Calculated properties

* In-Ga-Zn oxide (amorphous, 2:1:1 metal atomic ratio), O atom (neighbours Ga at 1.86 Å (which has 4 O), Zn at 2.04 Å (5 O), In at 2.18 Å (6 O), In at 2.46 Å (6 O)), quenched, defect-free, sample ID 7: LAK ΔSCF on r2SCAN geometries (remark: not checked against measurements; a learned potential made the glass) O 1s XPS binding energy shift vs. the mean over O atoms in the defect-free film -0.34 eV